Computed values

1. VTaH (space group Cm), -1% equibiaxial strain in (001): DFT-PBEsol a 4.552 Å, lattice parameter b 3.185 Å, length of lattice vector c 4.558 Å, crystal density 11.70 g/cm3, nearest-neighbor distance averaged over all atoms 1.824 Å, shortest H–X distance (X in the first shell) 1.772 Å